First-principles data

* RbZr4O2N3 (P-3m1): r2SCAN, for its lowest face WF 2.62 eV
* CsHf2Zr2N5 (R-3m): r2SCAN+rVV10, for its lowest face WF 2.26 eV
* Zr5CsN6 (P-3m1): r2SCAN+rVV10, for its lowest face WF 2.28 eV
* Zr3Sc4RbN8 (R-3m): r2SCAN, for its lowest face WF 2.29 eV